| Formula | Case | Theory | Remark | Result |
|---|---|---|---|---|
| Si₄O₅N₂ with an amorphous structure | reaction Si-N + HBr → Si-Br + H-N of one molecule with one Si-N bond, cleavage of one typical 1.73 Å bond between the attacked Si (bonded to 3 O, 1 N) and N (bonded to 3 Si, at 111° and 117° to the cleaved bond) | rev-vdW-DF2 on r²SCAN+rVV10 geometries | barely checked against measurements; a learned potential made the glass; probably about 0.2 eV too low, to judge by coupled cluster on molecules; the highest of 2 saddles; the attacked bond doesn't fully break | energy of the transition state with respect to the separated reactants (free molecule and glass) 1.98 eV; energy barrier relative to the most stable pre-reaction complex at the bond 2.36 eV |
| amorphous Si₂N₂O with NH₂, OH and NH surface densities of 1.7, 3.4 and 3.4 nm⁻², respectively | etch step (*N)(*O)2Si(NH2) + HF(g) + NH3(g) → (*O)2SiF(NH2) + *NH + NH3(g) (HF breaking the Si-N back bond, with NH3 as the proton's relay), 1.18 nm² slab cell, reaction at the Si with starting bonds of 1.63 and 1.64 Å to O and 1.71 and 1.72 Å to N, of which the 1.72 Å one is cleaved | r²SCAN+rVV10 | this method missed its lab check on barriers; a higher saddle may lie on the way; its edge-sharing tetrahedra may be unusually reactive; one patch of a glass that a learned potential made; one site of one small amorphous model; the surface is metastable, as it has a lower form | transition-state energy relative to the separated reactants -0.43 eV; reverse activation barrier measured from an intermediate state 0.97 eV |
| La₂Si₂O₇ with an amorphous structure | reaction Si-O + CH3OH → Si-OCH3 + H-O of one molecule with one Si-O bond, lowest identified by screening such bonds | r²SCAN on r²SCAN+rVV10 geometries | barely checked against measurements; a learned potential made the glass; probably about 0.2 eV too low, to judge by coupled cluster on molecules; the search is unsure in glasses with a metal; the molecule may have easier ways to react | energy of the transition state with respect to the separated reactants (free molecule and glass) 0.43 eV |
| amorphous hydrogenated silicon with 10 at.% hydrogen content (simulated as H₁₂Si₁₀₈) | reaction Si-Si + H2S → Si-SH + H-Si of one molecule with one Si-Si bond, attack on Si bonded to 4 Si at one representative 2.36 Å bond, displacing Si bonded to 4 Si at 88°, 102° and 111° to the breaking bond | r²SCAN on r²SCAN+rVV10 geometries | barely checked against measurements; a learned potential made the glass; other bonds change too; some cells of the glass have a lower form; probably about 0.2 eV too low, to judge by coupled cluster on molecules | energy of the transition state with respect to the separated reactants (free molecule and glass) 3.14 eV |
| Ga₂O₃ with an amorphous structure | reaction Ga-O + H2S → Ga-SH + H-O of one molecule with one Ga-O bond, one typical bond, r = 1.85 Å, θ(Ga–O–Ga) = 126°, nearest neighbors of attacked Ga: 5 O, of leaving O: 2 Ga | PBE0-D3(BJ) on r²SCAN+rVV10 geometries | barely checked against measurements; a learned potential made the glass; other bonds change too; probably about 0.2 eV too low, to judge by coupled cluster on molecules; the search is unsure in glasses with a metal; the attacked bond doesn't fully break | energy of the transition state with respect to the separated reactants (free molecule and glass) 1.83 eV; energy barrier relative to the most stable pre-reaction complex at the bond 0.44 eV |
| amorphous SiOₓ with x = 1.75 (modelled as Si40O70) | reaction Si-Si + NH3 → Si-NH2 + H-Si of one molecule with one Si-Si bond, at one 2.35 Å bond picked as typical, with the attacked Si bonded to 3 O and 1 Si, and the leaving Si to 3 O and 1 Si at angles of 102°, 103° and 132° to the bond | PBE0-D3(BJ) on r²SCAN+rVV10 geometries | barely checked against measurements; the glass is a bond-switching model; other bonds change too; probably about 0.2 eV too low, to judge by coupled cluster on molecules | energy of the transition state with respect to the separated reactants (free molecule and glass) 2.50 eV; energy barrier relative to the most stable pre-reaction complex at the bond 3.03 eV |
| Al₃O₃N with an amorphous structure | reaction Al-O + HBr → Al-Br + H-O of one molecule with one Al-O bond, mean from a sample of 2 typical bonds | rev-vdW-DF2 on r²SCAN+rVV10 geometries | barely checked against measurements; a learned potential made the glass; probably about 0.2 eV too low, to judge by coupled cluster on molecules; the search is unsure in glasses with a metal; many such bonds gave no path; the molecule may have easier ways to react; at some sites the attacked bond doesn't fully break | energy of the transition state with respect to the separated reactants (free molecule and glass) 4.49 eV |
| amorphous Nb2O5 | reaction Nb-O + CH3OH → Nb-OCH3 + H-O of one molecule with one Nb-O bond, at one 1.83 Å bond picked as typical, with the attacked Nb bonded to 5 O, and the leaving O to 2 Nb at an angle of 136° to the bond | r²SCAN on r²SCAN+rVV10 geometries | barely checked against measurements; a learned potential made the glass; other bonds change too; probably about 0.2 eV too low, to judge by coupled cluster on molecules; the search is unsure in glasses with a metal; the attacked bond doesn't fully break; includes a lasting rearrangement of the glass; the search may have missed a lower form | energy of the transition state with respect to the separated reactants (free molecule and glass) 1.06 eV |
| amorphous Y2O3 | reaction Y-O + NH3 → Y-NH2 + H-O of one molecule with one Y-O bond, at one 2.12 Å bond picked for a low transition state, with the attacked Y bonded to 5 O, and the leaving O to 4 Y at angles of 96°, 98° and 160° to the bond | r²SCAN on r²SCAN+rVV10 geometries | barely checked against measurements; a learned potential made the glass; other bonds change too; probably about 0.2 eV too low, to judge by coupled cluster on molecules; the search is unsure in glasses with a metal; the attacked bond doesn't fully break | energy of the transition state with respect to the separated reactants (free molecule and glass) 0.14 eV |
| GeS₂ with an amorphous structure | reaction Ge-S + HCl → Ge-Cl + H-S of one molecule with one Ge-S bond, mean from a sample of 3 typical bonds | r²SCAN on r²SCAN+rVV10 geometries | barely checked against measurements; a learned potential made the glass; probably about 0.2 eV too low, to judge by coupled cluster on molecules; at some sites a higher saddle may lie on the way | energy of the transition state with respect to the separated reactants (free molecule and glass) 1.22 eV; energy barrier relative to the most stable pre-reaction complex at the bond 1.12 eV |
| Si₂₈B₆P₄O₇₅ model of BPSG with three B and two P for every 14 Si | reaction P=O + H2 → P(H)-OH of one molecule with one P=O bond, lowest identified by screening such bonds | rev-vdW-DF2 on r²SCAN+rVV10 geometries | barely checked against measurements; the glass is a bond-switching model; probably about 0.2 eV too low, to judge by coupled cluster on molecules | energy of the transition state with respect to the separated reactants (free molecule and glass) 1.41 eV |
| amorphous sp²-bonded BN | reaction B-N + HCl → B-Cl + H-N of one molecule with one B-N bond, at one 1.44 Å bond picked for a low transition state, with the attacked B bonded to 3 N, and the leaving N to 3 B at angles of 106° and 112° to the bond | PBE0-D3(BJ) on r²SCAN+rVV10 geometries | barely checked against measurements; the glass is a bond-switching model; probably about 0.2 eV too low, to judge by coupled cluster on molecules; the highest of 2 saddles | energy of the transition state with respect to the separated reactants (free molecule and glass) -0.45 eV |
| SrTiO₃ with an amorphous structure | reaction Sr-O + H2 → Sr-H + H-O of one molecule with one Sr-O bond, low-product bond of 2.47 Å, the attacked Sr in 8-fold O coordination, the leaving O linked to 1 Ti and 2 Sr at 102° and 117° to the bond | r²SCAN on r²SCAN+rVV10 geometries | barely checked against measurements; a learned potential made the glass; other bonds change too; probably about 0.2 eV too low, to judge by coupled cluster on molecules; the search is unsure in glasses with a metal; reducing the cations instead may be far more favourable; the attacked bond doesn't fully break; a higher saddle may lie on the way | energy of the transition state with respect to the separated reactants (free molecule and glass) 0.91 eV; energy barrier relative to the most stable pre-reaction complex at the bond 0.49 eV |
| Si₀.₅Ge₀.₅(100)-(2×1) with its dimer atoms each bearing one Cl | etch step Cl(g) → Cl (on its neighbour Si), with none of the surface's bonds parted (the first reaction of Cl• near the Ge-Si back bond of (*Si)2(*SiCl)GeCl), near the site: one Si atom starts bonded to Si at 2.35, Ge at 2.38, Ge at 2.40, Ge at 2.40 Å, 1.22 nm² cell | RPBE//r²SCAN+rVV10 | r2SCAN+rVV10 missed its lab check on barriers; another bond may react more easily; its electronic state is in doubt; one random arrangement of the alloy; semilocal DFT tends to lower or remove radicals' barriers; the etchant has already bound at the start; the saddle may be that of another motion; without the halogen atom's spin-orbit coupling | transition-state energy relative to the separated reactants -1.00 eV |
| silicon-rich hydrogenated amorphous silicon nitride (SiN:H) with 13% H (modelled as Si52N56H16) | reaction Si-Si + NH3 → Si-NH2 + H-Si of one molecule with one Si-Si bond, at one 2.37 Å bond picked as typical, with the attacked Si bonded to 2 N and 2 Si, and the leaving Si to 1 H, 2 N and 1 Si at angles of 100°, 114° and 119° to the bond | r²SCAN+rVV10 | barely checked against measurements; the glass is a bond-switching model; other bonds change too; probably about 0.2 eV too low, to judge by coupled cluster on molecules; the highest of 2 saddles; a higher saddle may lie on the way | energy of the transition state with respect to the separated reactants (free molecule and glass) 2.80 eV; energy barrier relative to the most stable pre-reaction complex at the bond 3.40 eV |
| α-cristobalite SiO2(101) with 4.9 single silanols per nm² | reaction O-AlEt2* + OH → O-AlEt(OH)* + Et (ligand's substitution by a radical; following O-H* + AlEt3 → O-AlEt2* + C2H6; the grafted Al is bonded to one O and one OH of the surface), 1.63 nm² cell | ωB97M-V//r²SCAN+rVV10 | not checked against measurements | transition-state energy relative to the separated reactants -2.47 eV; Eb,rev referenced to the adsorbed products 0.21 eV; effective energy barrier including the desorption step (largest climb from any state to any later state) 0.33 eV |
| LaAlO₃ with an amorphous structure | reaction Al-O + H2O → Al-OH + H-O of one molecule with one Al-O bond, lowest identified by screening such bonds | rev-vdW-DF2 on r²SCAN+rVV10 geometries | barely checked against measurements; a learned potential made the glass; probably about 0.2 eV too low, to judge by coupled cluster on molecules; the search is unsure in glasses with a metal; the molecule may have easier ways to react; the attacked bond doesn't fully break; the energy may include a settling of the glass | energy of the transition state with respect to the separated reactants (free molecule and glass) -0.08 eV |
| SiO₂ glass with six Si atoms per OH group (represented by Si₃₆O₇₅H₆) | reaction Si-O + H2S → Si-SH + H-O of one molecule with one Si-O bond, one typical bond, r = 1.61 Å, θ(Si–O–Si) = 156°, nearest neighbors of attacked Si: 4 O, of leaving O: 2 Si | rev-vdW-DF2 on r²SCAN+rVV10 geometries | barely checked against measurements; the glass is a bond-switching model; probably about 0.2 eV too low, to judge by coupled cluster on molecules | energy of the transition state with respect to the separated reactants (free molecule and glass) 2.07 eV; energy barrier relative to the most stable pre-reaction complex at the bond 2.20 eV |
| GeSe₂ with an amorphous structure | reaction Se-Se + CH3OH → Se-OCH3 + H-Se of one molecule with one Se-Se bond, representative 2.35 Å Se–Se bond, attacked Se with 1 Se + 1 Ge neighbours, leaving Se with 1 Se + 1 Ge at 100° to the bond | PBE0-D3(BJ) on r²SCAN+rVV10 geometries | barely checked against measurements; a learned potential made the glass; probably about 0.2 eV too low, to judge by coupled cluster on molecules; the highest of 2 saddles | energy of the transition state with respect to the separated reactants (free molecule and glass) 2.31 eV; energy barrier relative to the most stable pre-reaction complex at the bond 2.79 eV |
| amorphous SiCN:H with a hydrogen content of 21 at.% (simulation cell Si₄₆N₃₂C₂₆H₂₈) | reaction Si-H + H2 → Si-H + H2 of one molecule with one Si-H bond, cleavage of one typical 1.46 Å bond between the attacked Si (bonded to 1 H, 3 N) and H (bonded to 1 Si) | r²SCAN+rVV10 | barely checked against measurements; the glass is a bond-switching model; other bonds change too; this glass's gap and easiest reactions may be those of defects; probably about 0.2 eV too low, to judge by coupled cluster on molecules | energy of the transition state with respect to the separated reactants (free molecule and glass) 2.44 eV; energy barrier relative to the most stable pre-reaction complex at the bond 2.33 eV |
| bare Cu2O(111) | reaction InMe3 → InMe2* + Me* (dissociative adsorption), 1.24 nm² surface cell | RPBE//r²SCAN+rVV10 | r2SCAN+rVV10 missed its lab check on barriers; a lower path may exist; the reference surface relaxed to a lower form; the surface rearranged as it relaxed | transition-state energy relative to the separated reactants -0.29 eV; reverse barrier height 0.32 eV |
| amorphous As2Se3 | reaction As-Se + HF → As-F + H-Se of one molecule with one As-Se bond, at one 2.43 Å bond picked for a low product, with the attacked As bonded to 3 Se, and the leaving Se to 2 As at an angle of 88° to the bond | rev-vdW-DF2 on r²SCAN+rVV10 geometries | barely checked against measurements; a learned potential made the glass; other bonds change too; probably about 0.2 eV too low, to judge by coupled cluster on molecules; the highest of 3 saddles | energy of the transition state with respect to the separated reactants (free molecule and glass) 0.85 eV; energy barrier relative to the most stable pre-reaction complex at the bond 1.26 eV |
| organosilicate glass (SiCOH) with one methyl group to each Si (modelled as Si22C22O33H66) | reaction Si-CH3 + HBr → Si-Br + CH4 of one molecule with one Si-CH3 bond, mean over 3 typical bonds | r²SCAN+rVV10 | barely checked against measurements; the glass is a bond-switching model; probably about 0.2 eV too low, to judge by coupled cluster on molecules | energy of the transition state with respect to the separated reactants (free molecule and glass) 1.53 eV; energy barrier relative to the most stable pre-reaction complex at the bond 1.77 eV |
| amorphous Al2SiO5 | reaction Al-O + H2 → Al-H + H-O of one molecule with one Al-O bond, at one 1.87 Å bond picked as typical, with the attacked Al bonded to 5 O, and the leaving O to 4 Al at angles of 84°, 123° and 138° to the bond | r²SCAN+rVV10 | barely checked against measurements; a learned potential made the glass; probably about 0.2 eV too low, to judge by coupled cluster on molecules; the search is unsure in glasses with a metal | energy of the transition state with respect to the separated reactants (free molecule and glass) 2.78 eV; energy barrier relative to the most stable pre-reaction complex at the bond 2.55 eV |
| amorphous SiOCN with 11 at.% H (Si₄₀O₄₀N₁₈C₁₀H₁₄ model) | reaction Si-C + HCl → Si-Cl + H-C of one molecule with one Si-C bond, mean from a sample of 3 typical bonds | PBE0-D3(BJ) on r²SCAN+rVV10 geometries | barely checked against measurements; the glass is a bond-switching model; probably about 0.2 eV too low, to judge by coupled cluster on molecules; many such bonds gave no path; at some sites a higher saddle may lie on the way | energy of the transition state with respect to the separated reactants (free molecule and glass) 1.64 eV; energy barrier relative to the most stable pre-reaction complex at the bond 2.11 eV |
| amorphous SiOC (9 at.% C, no H, modeled as Si₄₂C₁₀O₆₄) | reaction Si-O + H2S → Si-SH + H-O of one molecule with one Si-O bond, one site picked for a low-lying TS, d(Si–O) = 1.68 Å, ∠Si–O–Si = 125°, attacked Si bound to 3 O + 1 C, leaving O to 2 Si | r²SCAN on r²SCAN+rVV10 geometries | barely checked against measurements; the glass is a bond-switching model; probably about 0.2 eV too low, to judge by coupled cluster on molecules | energy of the transition state with respect to the separated reactants (free molecule and glass) 0.78 eV; energy barrier relative to the most stable pre-reaction complex at the bond 0.96 eV |
| hydroxylated m-HfO₂(1̄11) with 2.3 terminal and 2.3 bridging OH groups per nm² | reaction O-H* + Cu(hfac)(vtms) → O-Cu(vtms)* + Hhfac (first ligand exchange; vtms = vinyltrimethylsilane), surface cell area 1.31 nm² | RPBE//r²SCAN+rVV10 | r2SCAN+rVV10 missed its lab check on barriers; a higher saddle may lie on the way; a lower path may exist | transition-state energy relative to the separated reactants 2.61 eV; Eb,rev referenced to the adsorbed products 0.07 eV |